[r2SCAN+rVV10] clean rutile GeO2(110) surface after O → 2 Br exchange at 2.8 O sites per nm², 1.07 nm² cell (remark: sensitive to the slab's thickness): highest occupied level of the slab's upper half (relative to vacuum) = -7.07 eV, lowest unoccupied level of the slab's upper half (relative to vacuum) = -5.00 eV